{"compound": "SrAuP", "space_group": "P-6m2", "method": "HISS", "volume [Å³ per atom]": 23.0}
{"compound": "LuInP2O8", "space_group": "I-4m2", "method": "vdW-DF", "volume [Å³ per atom]": 12.0}